DFT results

formula, method, remark, through-sheet diffusion barrier from the deepest site [eV]
"one Pt atom on free-standing pristine monolayer 1H-WSe2, at 6% biaxial tension", r2SCAN+rVV10, not checked against measurements, 1.30
single Ru atom on freestanding 1T-SnS2 monolayer with one S vacancy in the top S layer, rev-vdW-DF2 on r2SCAN+rVV10 geometries, not checked against measurements; a lower state that displaces an atom of the sheet isn't counted, 2.38
one Hf atom on free-standing monolayer 1H-MoSe2 with two neighbouring empty Se columns, HSE06+rVV10 on r2SCAN+rVV10 geometries, "not checked against measurements; leaving the opening costs more; at its deepest site the atom has taken the place of one Mo, which it pushed off", 1.71
single Ga atom on freestanding monolayer 1H-WSe2 with one W and three adjacent Se atoms removed from the upper face, RPBE on r2SCAN+rVV10 geometries, not checked against measurements; leaving the opening costs more, 0.91